Relaxed structures from a DFT study of these cases:
- (ethylcyclopentadienyl)(pyrrolyl)ruthenium adsorbed on a full inhibitor layer of acetic acid (bound by AcOH → C2H3O2* + ½ H2; 5.6 per nm²) on bare TiN(100)
- the reaction Ru(EtCp)(NC4H4) → C11H12NRu* + H* (by C-H scission, on the surface's metal atoms; Ru(EtCp)(NC4H4) = (ethylcyclopentadienyl)(pyrrolyl)ruthenium) at a full inhibitor layer of acetic acid (bound by AcOH → C2H3O2* + ½ H2; 5.6 per nm²) on bare TiN(100)
- the reaction [C2H3O2]* + Ru(EtCp)(NC4H4) → EtCp* + [C2H3O2]Ru(NC4H4)* (Ru(EtCp)(NC4H4) = (ethylcyclopentadienyl)(pyrrolyl)ruthenium) at a full inhibitor layer of acetic acid (bound by AcOH → C2H3O2* + ½ H2; 5.6 per nm²) on bare TiN(100)
- the reaction Ru(EtCp)(NC4H4) → Ru(EtCp)* + NC4H4* (Ru(EtCp)(NC4H4) = (ethylcyclopentadienyl)(pyrrolyl)ruthenium) at a full inhibitor layer of acetic acid (bound by AcOH → C2H3O2* + ½ H2; 5.6 per nm²) on bare TiN(100)
- (ethylcyclopentadienyl)(pyrrolyl)ruthenium adsorbed on a full inhibitor layer of acetic acid (bound by AcOH → C2H3O2* + ½ H2; 5.6 per nm²), less one molecule per cell, on bare TiN(100)
- the reaction Ru(EtCp)(NC4H4) → C11H12NRu* + H* (by C-H scission, on the surface's metal atoms; Ru(EtCp)(NC4H4) = (ethylcyclopentadienyl)(pyrrolyl)ruthenium) at a full inhibitor layer of acetic acid (bound by AcOH → C2H3O2* + ½ H2; 5.6 per nm²), less one molecule per cell, on bare TiN(100)

They can include metastable forms and reference structures, such as a clean host or a free molecule. Learned potentials proposed many of the starting structures, and made any amorphous part.

A slab (C31H43N81O20RuTi80), relaxed in r2SCAN+rVV10 with the first 80 atoms held:
256
Lattice="13.3585 0 0 0 13.3585 0 0 0 27.5" pbc="T T F"
N 0 0 6
N 6.679 0 6
Ti 4.676 0.668 6
Ti 11.355 0.668 6
N 2.672 1.336 6
N 9.351 1.336 6
Ti 0.668 2.004 6
Ti 7.347 2.004 6
N 5.343 2.672 6
N 12.023 2.672 6
Ti 3.34 3.34 6
Ti 10.019 3.34 6
N 1.336 4.008 6
N 8.015 4.008 6
Ti 6.011 4.676 6
Ti 12.691 4.676 6
N 4.008 5.343 6
N 10.687 5.343 6
Ti 2.004 6.011 6
Ti 8.683 6.011 6
N 0 6.679 6
N 6.679 6.679 6
Ti 4.676 7.347 6
Ti 11.355 7.347 6
N 2.672 8.015 6
N 9.351 8.015 6
Ti 0.668 8.683 6
Ti 7.347 8.683 6
N 5.343 9.351 6
N 12.023 9.351 6
Ti 3.34 10.019 6
Ti 10.019 10.019 6
N 1.336 10.687 6
N 8.015 10.687 6
Ti 6.011 11.355 6
Ti 12.691 11.355 6
N 4.008 12.023 6
N 10.687 12.023 6
Ti 2.004 12.691 6
Ti 8.683 12.691 6
Ti 0 0 8.112
Ti 6.679 0 8.112
N 4.676 0.668 8.112
N 11.355 0.668 8.112
Ti 2.672 1.336 8.112
Ti 9.351 1.336 8.112
N 0.668 2.004 8.112
N 7.347 2.004 8.112
Ti 5.343 2.672 8.112
Ti 12.023 2.672 8.112
N 3.34 3.34 8.112
N 10.019 3.34 8.112
Ti 1.336 4.008 8.112
Ti 8.015 4.008 8.112
N 6.011 4.676 8.112
N 12.691 4.676 8.112
Ti 4.008 5.343 8.112
Ti 10.687 5.343 8.112
N 2.004 6.011 8.112
N 8.683 6.011 8.112
Ti 0 6.679 8.112
Ti 6.679 6.679 8.112
N 4.676 7.347 8.112
N 11.355 7.347 8.112
Ti 2.672 8.015 8.112
Ti 9.351 8.015 8.112
N 0.668 8.683 8.112
N 7.347 8.683 8.112
Ti 5.343 9.351 8.112
Ti 12.023 9.351 8.112
N 3.34 10.019 8.112
N 10.019 10.019 8.112
Ti 1.336 10.687 8.112
Ti 8.015 10.687 8.112
N 6.011 11.355 8.112
N 12.691 11.355 8.112
Ti 4.008 12.023 8.112
Ti 10.687 12.023 8.112
N 2.004 12.691 8.112
N 8.683 12.691 8.112
Ti 4.679 0.673 10.22
Ti 11.355 0.665 10.229
N 2.671 1.344 10.249
Ti 0.659 2.011 10.228
Ti 7.359 1.996 10.221
N 5.348 2.672 10.249
Ti 3.338 3.347 10.223
Ti 10.025 3.343 10.234
Ti 6.012 4.676 10.209
Ti 1.997 6.009 10.232
Ti 8.684 6.003 10.225
N 6.675 6.679 10.25
Ti 11.363 7.34 10.227
Ti 4.663 7.356 10.222
N 9.351 8.007 10.248
Ti 0.67 8.687 10.23
Ti 7.343 8.677 10.22
Ti 3.341 10.024 10.233
Ti 10.012 10.011 10.216
Ti 6.011 11.354 10.215
Ti 12.692 11.355 10.216
Ti 2.011 12.698 10.218
Ti 8.682 12.685 10.231
N 0.002 0.002 10.253
N 9.356 1.332 10.258
N 12.02 2.673 10.269
N 1.333 4.008 10.269
N 8.017 4.003 10.253
Ti 12.69 4.675 10.256
N 4.006 5.348 10.252
N 10.689 5.343 10.27
N 0.002 6.678 10.267
N 2.667 8.019 10.261
N 12.021 9.35 10.251
N 5.341 9.352 10.255
N 1.339 10.692 10.256
N 8.013 10.683 10.253
N 4.009 12.026 10.253
N 10.684 12.018 10.254
N 6.681 13.357 10.253
N 6.011 4.675 12.24
N 6.011 11.355 12.246
N 12.691 11.355 12.246
N 11.367 0.63 12.289
N 4.671 0.702 12.281
N 0.647 1.991 12.294
N 7.364 1.974 12.287
N 3.372 3.357 12.291
N 10.006 3.361 12.308
N 2.016 5.991 12.304
N 8.652 5.994 12.299
N 4.657 7.376 12.29
N 11.376 7.362 12.289
Ti 9.337 8.002 12.349
N 7.352 8.649 12.282
N 0.656 8.72 12.292
N 9.991 9.998 12.28
N 2.034 12.714 12.281
Ti 9.352 1.319 12.369
Ti 2.681 1.351 12.351
Ti 5.356 2.68 12.352
Ti 12.008 2.672 12.391
Ti 1.339 3.995 12.394
Ti 8.013 4.002 12.36
N 12.691 4.674 12.4
Ti 4.01 5.349 12.357
Ti 10.68 5.358 12.397
Ti 0.013 6.676 12.388
Ti 6.666 6.669 12.354
Ti 2.669 8.03 12.376
Ti 5.341 9.358 12.366
Ti 12.02 9.358 12.353
N 3.343 10.032 12.358
Ti 1.339 10.706 12.368
Ti 8.01 10.675 12.361
Ti 4.016 12.038 12.362
Ti 10.682 12.002 12.363
N 8.68 12.676 12.356
Ti 0.001 13.352 12.361
Ti 6.682 13.352 12.362
O 9.689 1.394 14.376
O 2.598 1.654 14.362
O 11.711 2.371 14.416
O 5.692 2.801 14.383
O 1.579 3.658 14.411
O 7.707 3.798 14.376
O 4.317 5.535 14.376
O 10.506 5.741 14.416
O 6.33 6.537 14.385
O 0.296 6.952 14.407
O 9.474 7.738 14.357
O 2.319 7.934 14.389
O 5.7 9.473 14.385
O 11.843 9.657 14.379
O 7.726 10.448 14.38
O 1.227 11.067 14.387
O 10.828 11.663 14.385
O 4.317 12.246 14.382
O 0.219 13.073 14.375
O 6.345 13.217 14.38
C 6.743 3.216 14.95
C 0.853 12.139 14.949
C 10.769 1.717 14.952
C 2.169 2.683 14.961
C 5.288 6.103 14.953
C 10.021 6.771 14.965
C 1.234 7.603 14.951
C 6.758 9.869 14.952
C 11.295 10.638 14.958
C 5.314 12.768 14.957
H 0.664 9.126 16.244
H 12.145 3.738 16.311
H 10.579 0.235 16.437
C 10.923 1.267 16.376
C 2.369 2.745 16.442
C 6.881 2.963 16.424
C 5.169 6.304 16.438
C 1.022 8.098 16.351
C 6.897 9.596 16.422
C 1.235 12.34 16.383
H 2.252 12.743 16.365
H 7.37 1.99 16.531
C 10.095 6.869 16.459
H 7.39 8.624 16.513
C 11.182 10.593 16.457
C 5.264 12.882 16.454
H 4.624 7.241 16.588
H 4.825 0.497 16.692
H 11.953 1.36 16.715
H 2.795 3.714 16.709
H 10.123 10.633 16.719
H 3.017 1.937 16.774
H 11.13 6.738 16.775
H 9.71 7.827 16.799
H 1.4 2.655 16.94
H 5.905 2.915 16.905
H 7.512 3.72 16.886
H 4.592 5.499 16.889
H 9.521 6.053 16.9
H 6.149 6.394 16.902
H 0.268 7.51 16.869
H 1.961 8.126 16.902
H 5.922 9.536 16.901
H 11.632 9.688 16.858
H 7.525 10.347 16.897
H 1.265 11.391 16.917
H 11.661 11.476 16.885
H 4.635 12.104 16.881
H 6.268 12.853 16.873
H 0.596 13.064 16.884
H 10.279 1.873 17.017
H 0.918 5.092 17.136
C 12.218 4.265 17.252
C -0.001 4.997 17.693
H 10.222 3.949 18.217
C 11.209 4.385 18.253
H 2.402 6.293 18.548
N 0.336 1.367 18.939
C 13.071 5.58 18.968
Ru 12.923 3.415 19.14
H 2.244 2.278 19.291
C 11.73 5.197 19.309
H 11.672 0.804 19.356
H 0.42 7.514 19.468
C 2.093 6.166 19.587
C 12.536 1.358 19.69
C 1.237 2.137 19.653
C 0.61 6.473 19.763
H 2.304 5.133 19.872
H 11.21 5.479 20.213
H 2.705 6.83 20.198
H 0.334 6.401 20.819
C 12.69 2.11 20.889
C 0.665 2.612 20.866
H 1.148 3.212 21.621
H 11.95 2.257 21.66

A slab (C31H43N81O20RuTi80), relaxed in r2SCAN+rVV10 with the first 80 atoms held:
256
Lattice="13.3585 0 0 0 13.3585 0 0 0 27.5" pbc="T T F"
N 0 0 6
N 6.679 0 6
Ti 4.676 0.668 6
Ti 11.355 0.668 6
N 2.672 1.336 6
N 9.351 1.336 6
Ti 0.668 2.004 6
Ti 7.347 2.004 6
N 5.343 2.672 6
N 12.023 2.672 6
Ti 3.34 3.34 6
Ti 10.019 3.34 6
N 1.336 4.008 6
N 8.015 4.008 6
Ti 6.011 4.676 6
Ti 12.691 4.676 6
N 4.008 5.343 6
N 10.687 5.343 6
Ti 2.004 6.011 6
Ti 8.683 6.011 6
N 0 6.679 6
N 6.679 6.679 6
Ti 4.676 7.347 6
Ti 11.355 7.347 6
N 2.672 8.015 6
N 9.351 8.015 6
Ti 0.668 8.683 6
Ti 7.347 8.683 6
N 5.343 9.351 6
N 12.023 9.351 6
Ti 3.34 10.019 6
Ti 10.019 10.019 6
N 1.336 10.687 6
N 8.015 10.687 6
Ti 6.011 11.355 6
Ti 12.691 11.355 6
N 4.008 12.023 6
N 10.687 12.023 6
Ti 2.004 12.691 6
Ti 8.683 12.691 6
Ti 0 0 8.112
Ti 6.679 0 8.112
N 4.676 0.668 8.112
N 11.355 0.668 8.112
Ti 2.672 1.336 8.112
Ti 9.351 1.336 8.112
N 0.668 2.004 8.112
N 7.347 2.004 8.112
Ti 5.343 2.672 8.112
Ti 12.023 2.672 8.112
N 3.34 3.34 8.112
N 10.019 3.34 8.112
Ti 1.336 4.008 8.112
Ti 8.015 4.008 8.112
N 6.011 4.676 8.112
N 12.691 4.676 8.112
Ti 4.008 5.343 8.112
Ti 10.687 5.343 8.112
N 2.004 6.011 8.112
N 8.683 6.011 8.112
Ti 0 6.679 8.112
Ti 6.679 6.679 8.112
N 4.676 7.347 8.112
N 11.355 7.347 8.112
Ti 2.672 8.015 8.112
Ti 9.351 8.015 8.112
N 0.668 8.683 8.112
N 7.347 8.683 8.112
Ti 5.343 9.351 8.112
Ti 12.023 9.351 8.112
N 3.34 10.019 8.112
N 10.019 10.019 8.112
Ti 1.336 10.687 8.112
Ti 8.015 10.687 8.112
N 6.011 11.355 8.112
N 12.691 11.355 8.112
Ti 4.008 12.023 8.112
Ti 10.687 12.023 8.112
N 2.004 12.691 8.112
N 8.683 12.691 8.112
Ti 4.679 0.673 10.22
Ti 11.354 0.665 10.228
N 2.671 1.344 10.249
Ti 0.659 2.011 10.227
Ti 7.36 1.996 10.222
N 5.348 2.672 10.249
Ti 3.338 3.347 10.222
Ti 10.025 3.343 10.233
Ti 6.012 4.676 10.209
Ti 1.997 6.01 10.232
Ti 8.684 6.003 10.224
Ti 11.363 7.34 10.227
Ti 4.663 7.357 10.223
N 9.351 8.007 10.248
Ti 0.67 8.687 10.231
Ti 7.343 8.677 10.221
Ti 3.341 10.024 10.234
Ti 10.012 10.01 10.217
Ti 6.011 11.354 10.216
Ti 12.692 11.355 10.216
Ti 2.011 12.699 10.218
Ti 8.682 12.685 10.231
N 0.002 0.001 10.253
N 9.356 1.332 10.26
N 12.02 2.673 10.267
N 1.333 4.008 10.267
N 8.017 4.003 10.253
Ti 12.69 4.675 10.254
N 4.006 5.349 10.252
N 10.689 5.343 10.268
N 0.002 6.678 10.266
N 6.674 6.679 10.25
N 2.667 8.019 10.262
N 12.021 9.35 10.252
N 5.341 9.353 10.256
N 1.34 10.692 10.256
N 8.013 10.684 10.252
N 4.009 12.026 10.253
N 10.684 12.018 10.253
N 6.681 13.357 10.253
N 6.011 4.675 12.24
N 6.011 11.355 12.246
N 12.691 11.355 12.246
N 11.367 0.63 12.29
N 4.671 0.702 12.281
N 0.647 1.991 12.293
N 7.365 1.973 12.289
N 3.372 3.358 12.29
N 10.006 3.361 12.306
N 2.015 5.991 12.303
N 8.651 5.994 12.298
N 4.657 7.377 12.291
N 11.376 7.361 12.289
N 7.353 8.648 12.282
N 0.656 8.722 12.293
N 9.991 9.996 12.28
N 2.034 12.715 12.281
Ti 9.355 1.318 12.375
Ti 2.682 1.351 12.352
Ti 5.356 2.68 12.351
Ti 12.009 2.676 12.387
Ti 1.337 3.994 12.392
Ti 8.014 4.002 12.359
N 12.691 4.674 12.399
Ti 4.008 5.349 12.355
Ti 10.682 5.357 12.393
Ti 0.013 6.673 12.386
Ti 6.666 6.668 12.355
Ti 2.667 8.032 12.38
Ti 9.337 8 12.352
Ti 5.341 9.358 12.369
Ti 12.02 9.357 12.355
N 3.343 10.032 12.36
Ti 1.34 10.708 12.368
Ti 8.01 10.676 12.359
Ti 4.015 12.039 12.362
Ti 10.681 12.001 12.359
N 8.681 12.677 12.358
Ti 6.683 13.354 12.363
Ti 13.357 13.353 12.358
O 9.703 1.401 14.386
O 2.608 1.663 14.366
O 11.726 2.378 14.408
O 5.689 2.805 14.381
O 1.585 3.665 14.407
O 7.705 3.802 14.377
O 4.312 5.537 14.375
O 10.493 5.72 14.409
O 6.327 6.537 14.388
O 0.288 6.953 14.403
O 9.466 7.721 14.364
O 2.309 7.936 14.392
O 5.709 9.472 14.389
O 11.84 9.657 14.38
O 7.733 10.448 14.375
O 1.234 11.076 14.393
O 10.821 11.661 14.383
O 4.316 12.244 14.381
O 0.218 13.078 14.372
O 6.344 13.214 14.38
C 10.794 1.713 14.949
C 1.22 7.61 14.949
C 6.775 9.858 14.949
C 0.871 12.156 14.945
C 2.201 2.706 14.957
C 6.738 3.224 14.95
C 5.28 6.108 14.954
C 9.98 6.733 14.965
C 11.29 10.638 14.958
C 5.317 12.758 14.957
H 11.223 0.112 16.197
H 12.539 3.734 16.206
H 0.752 9.172 16.242
C 11.011 1.176 16.332
C 1 8.112 16.346
H 2.252 12.91 16.302
C 2.464 2.807 16.427
C 6.864 2.981 16.427
C 5.152 6.326 16.435
C 6.932 9.555 16.411
C 1.289 12.394 16.363
H 7.312 1.99 16.545
C 9.979 6.771 16.464
H 7.275 8.519 16.477
C 11.223 10.603 16.46
C 5.279 12.852 16.456
H 4.677 7.302 16.569
H 4.911 0.49 16.715
H 3.2 2.066 16.732
H 2.81 3.814 16.661
H 11.853 1.647 16.832
H 9.423 5.91 16.84
H 11.003 6.672 16.826
H 0.176 7.593 16.829
H 9.532 7.694 16.825
H 11.134 9.576 16.81
H 10.396 11.216 16.813
H 10.098 1.259 16.922
H 5.885 2.976 16.905
H 7.522 3.717 16.886
H 4.514 5.567 16.884
H 6.13 6.351 16.913
H 1.917 8.042 16.931
H 5.977 9.63 16.928
H 7.681 10.202 16.863
H 12.154 11.018 16.855
H 1.443 11.456 16.895
H 4.601 12.11 16.874
H 6.282 12.748 16.868
H 0.602 13.053 16.89
H 1.533 2.631 16.973
C 12.453 4.244 17.156
H 1.058 5.273 17.312
C 0.091 5.073 17.745
H 10.399 3.703 17.854
C 11.323 4.234 18.026
H 2.225 6.593 18.914
N 0.54 1.415 18.993
C 12.948 5.594 18.98
Ru 13.01 3.424 19.114
C 11.623 5.069 19.147
H 11.899 0.746 19.366
H 2.384 2.436 19.38
H 0.024 7.58 19.571
C 12.718 1.361 19.707
C 1.374 2.25 19.713
C 1.799 6.411 19.903
C 0.282 6.561 19.886
H 10.968 5.28 19.98
H 2.079 5.4 20.203
H 2.254 7.121 20.595
C 12.793 2.148 20.891
C 0.738 2.721 20.896
H 13.241 6.444 20.897
H 12.024 2.269 21.637
H 1.164 3.362 21.651

A slab (C29H40N81O18RuTi80), relaxed in r2SCAN+rVV10 with the first 80 atoms held:
249
Lattice="13.3585 0 0 0 13.3585 0 0 0 27.5" pbc="T T F"
N 0 0 6
N 6.679 0 6
Ti 4.676 0.668 6
Ti 11.355 0.668 6
N 2.672 1.336 6
N 9.351 1.336 6
Ti 0.668 2.004 6
Ti 7.347 2.004 6
N 5.343 2.672 6
N 12.023 2.672 6
Ti 3.34 3.34 6
Ti 10.019 3.34 6
N 1.336 4.008 6
N 8.015 4.008 6
Ti 6.011 4.676 6
Ti 12.691 4.676 6
N 4.008 5.343 6
N 10.687 5.343 6
Ti 2.004 6.011 6
Ti 8.683 6.011 6
N 0 6.679 6
N 6.679 6.679 6
Ti 4.676 7.347 6
Ti 11.355 7.347 6
N 2.672 8.015 6
N 9.351 8.015 6
Ti 0.668 8.683 6
Ti 7.347 8.683 6
N 5.343 9.351 6
N 12.023 9.351 6
Ti 3.34 10.019 6
Ti 10.019 10.019 6
N 1.336 10.687 6
N 8.015 10.687 6
Ti 6.011 11.355 6
Ti 12.691 11.355 6
N 4.008 12.023 6
N 10.687 12.023 6
Ti 2.004 12.691 6
Ti 8.683 12.691 6
Ti 0 0 8.112
Ti 6.679 0 8.112
N 4.676 0.668 8.112
N 11.355 0.668 8.112
Ti 2.672 1.336 8.112
Ti 9.351 1.336 8.112
N 0.668 2.004 8.112
N 7.347 2.004 8.112
Ti 5.343 2.672 8.112
Ti 12.023 2.672 8.112
N 3.34 3.34 8.112
N 10.019 3.34 8.112
Ti 1.336 4.008 8.112
Ti 8.015 4.008 8.112
N 6.011 4.676 8.112
N 12.691 4.676 8.112
Ti 4.008 5.343 8.112
Ti 10.687 5.343 8.112
N 2.004 6.011 8.112
N 8.683 6.011 8.112
Ti 0 6.679 8.112
Ti 6.679 6.679 8.112
N 4.676 7.347 8.112
N 11.355 7.347 8.112
Ti 2.672 8.015 8.112
Ti 9.351 8.015 8.112
N 0.668 8.683 8.112
N 7.347 8.683 8.112
Ti 5.343 9.351 8.112
Ti 12.023 9.351 8.112
N 3.34 10.019 8.112
N 10.019 10.019 8.112
Ti 1.336 10.687 8.112
Ti 8.015 10.687 8.112
N 6.011 11.355 8.112
N 12.691 11.355 8.112
Ti 4.008 12.023 8.112
Ti 10.687 12.023 8.112
N 2.004 12.691 8.112
N 8.683 12.691 8.112
Ti 4.677 0.67 10.22
N 9.356 1.332 10.241
Ti 0.653 2.011 10.248
Ti 7.34 1.999 10.215
N 5.343 2.672 10.245
Ti 3.339 3.342 10.226
Ti 10.036 3.353 10.24
N 8.018 4.002 10.243
Ti 6.011 4.677 10.205
N 4.004 5.347 10.247
Ti 1.995 6.008 10.229
Ti 8.681 6.005 10.221
N 6.675 6.681 10.247
Ti 11.364 7.337 10.228
Ti 4.665 7.356 10.217
N 9.352 8.01 10.249
Ti 0.667 8.684 10.223
Ti 7.344 8.684 10.219
Ti 3.345 10.023 10.227
Ti 10.017 10.014 10.219
N 1.34 10.69 10.245
Ti 6.012 11.357 10.214
Ti 12.687 11.356 10.219
Ti 2.005 12.703 10.225
Ti 8.681 12.67 10.232
N 0.004 0 10.264
Ti 11.374 0.664 10.253
N 2.668 1.343 10.257
N 12.021 2.672 10.271
N 1.333 4.006 10.27
Ti 12.691 4.672 10.267
N 10.689 5.346 10.266
N 0.001 6.677 10.268
N 2.668 8.017 10.254
N 12.021 9.349 10.254
N 5.343 9.353 10.253
N 8.014 10.681 10.251
N 4.007 12.026 10.251
N 10.686 12.021 10.259
N 6.682 13.356 10.252
Ti 9.354 1.314 12.228
N 6.011 4.677 12.239
N 12.692 11.347 12.247
N 6.012 11.356 12.246
N 4.672 0.701 12.283
N 0.648 1.99 12.332
N 7.365 1.974 12.29
Ti 5.363 2.677 12.34
N 10.003 3.338 12.344
N 3.373 3.356 12.287
Ti 8.006 4.001 12.328
Ti 4.014 5.345 12.342
N 2.017 5.994 12.295
N 8.644 5.996 12.278
Ti 6.663 6.67 12.345
N 4.66 7.376 12.283
N 11.375 7.361 12.3
Ti 9.343 8.01 12.346
N 0.658 8.712 12.289
N 7.35 8.651 12.276
N 3.349 10.026 12.346
N 9.991 9.996 12.285
Ti 1.353 10.679 12.337
N 2.04 12.706 12.286
N 11.35 0.65 12.38
Ti 2.676 1.355 12.362
Ti 12.006 2.688 12.391
Ti 1.337 4.003 12.387
N 12.692 4.686 12.405
Ti 10.685 5.36 12.381
Ti 0.013 6.683 12.393
Ti 2.672 8.022 12.365
Ti 5.341 9.36 12.361
Ti 12.021 9.359 12.361
Ti 8.01 10.677 12.36
Ti 4.014 12.042 12.357
Ti 10.681 12.013 12.376
N 8.681 12.685 12.367
Ti 0.007 13.33 12.37
Ti 6.679 13.352 12.361
O 2.647 1.713 14.403
O 5.703 2.819 14.398
O 1.68 3.744 14.426
O 7.716 3.815 14.374
O 4.295 5.551 14.367
O 10.34 5.669 14.394
O 6.302 6.564 14.394
O 0.326 6.938 14.424
O 9.374 7.698 14.366
O 2.351 7.913 14.377
O 5.694 9.49 14.389
O 11.82 9.649 14.383
O 7.721 10.465 14.379
O 1.301 10.905 14.37
O 10.788 11.646 14.398
O 4.302 12.254 14.383
O 0.3 12.906 14.375
O 6.33 13.23 14.395
N 11.707 2.551 14.69
C 2.399 2.838 14.934
H 9.626 3.059 14.866
C 5.228 6.181 14.942
C 9.644 6.587 14.91
C 0.905 11.956 14.942
C 6.756 3.232 14.956
C 1.298 7.537 14.967
C 6.738 9.92 14.957
C 11.198 10.59 14.956
C 5.283 12.801 14.961
H 0.196 1.601 15.188
C 10.442 2.475 15.262
C 12.524 1.733 15.454
H 4.081 3.476 15.936
C 3.089 3.128 16.231
H 7.967 6.525 16.153
C 10.439 1.552 16.34
C 9.037 6.345 16.258
C 6.909 2.97 16.431
H 11.848 6.097 16.444
C 5.005 6.547 16.382
H 4.538 7.536 16.373
C 1.219 7.845 16.436
C 6.836 9.752 16.448
C 10.883 10.406 16.413
C 1.159 12.074 16.421
C 5.187 12.984 16.45
C 11.772 1.071 16.458
H 9.965 9.813 16.456
H 4.839 0.647 16.627
H 7.058 1.895 16.553
H 0.803 4.827 16.635
H 9.221 5.323 16.57
H 7.336 8.798 16.633
H 1.558 8.869 16.591
H 2.013 11.46 16.699
H 1.329 13.116 16.692
H 3.207 2.224 16.826
Ru 11.808 3.229 16.807
H 7.765 3.504 16.838
H 2.596 3.913 16.796
H 0.212 7.706 16.817
H 9.587 1.271 16.938
H 4.32 5.847 16.857
H 5.941 6.613 16.934
H 5.849 9.72 16.903
H 11.672 9.845 16.912
H 7.445 10.544 16.881
H 10.701 11.363 16.898
H 4.469 12.29 16.881
H 6.165 12.874 16.915
H 5.999 3.234 16.971
H 9.439 7.051 16.989
H 1.9 7.183 16.977
H 0.28 11.714 16.961
H 12.147 0.348 17.163
C 12.076 5.356 17.195
C 13.328 4.67 17.303
H 1.431 2.284 18.069
C 11.2 4.829 18.186
C 13.23 3.706 18.36
H 10.186 5.132 18.381
C 0.928 2.792 18.892
C 11.901 3.806 18.889
H 2.462 4.305 19.164
H 0.443 2.012 19.487
H 11.51 3.206 19.697
C 1.954 3.535 19.748
H 2.71 2.853 20.14
H 1.469 4.03 20.592
